Simulation summary

r²SCAN gives CdCN2 [R-3m, No. 166] an E_form of 1.95 eV atom⁻¹.
PBEsol predicts that CoGe [Pnma] (-3% biaxial strain in the (010) plane, other dimensions held) has a density of states within about 0.2 eV of the Fermi energy of 0.775 states/eV per atom, a strain energy of 32.90 meV per atom and a mean in-plane normal stress in the tension-positive convention of -14.77 GPa.
PBEsol predicts that Mg5CaSe6 [Cm, No. 8] has an E_form of -1.29 eV atom⁻¹.
HSE06 gives HfCo2Si2 [I4/mmm, No. 139] (-1% biaxial strain parallel to (110)) (remark: without LO-TO splitting) a highest-frequency Γ mode without LO–TO splitting of 553 cm-1.
WC predicts that PtAgCu2 [P4mm] has a calculated band-gap energy of 0.00 eV.
r²SCAN gives AuTa5 [Cmmm, No. 65] a frequency of the lowest Γ-point optical mode (negative values denote imaginary frequencies) of 80.62 cm-1.
PBEsol predicts that ordered In0.375Ga0.625N [P3m1, No. 156] has an average volume per atom of 12.9 Å³ per atom.
LAK gives Ga2AlAsSb2 [P3m1] a density of states within about 0.2 eV of the Fermi energy of 0.021 states/eV per atom.